Calculated properties

Q: What does DFT (r2SCAN) give for interstitial carbon in 4H-carborundum [P63mc, #186] (net spin 0 μB at charge +2 and 1 μB at charge +1) (remark: such values missed their lab check)?
A: The photoluminescence linewidth at 0 K for recombination of a conduction-band electron with the defect in charge state +2 is 0.39 eV.

Task: estimate the hybrid DFT (HSE06) result for the complex formed by phosphorus substituting for silicon and carbon substituting for nitrogen in beta-trisilicon tetranitride [P63/m, #176] (in its lowest form at each charge) (remark: not checked against measurements).
Answer: Ω_rel for q = +1 with E_F at the valence-band maximum 0.9 Å³ and Ω_rel for q = +1 with E_F at the conduction-band minimum 3.1 Å³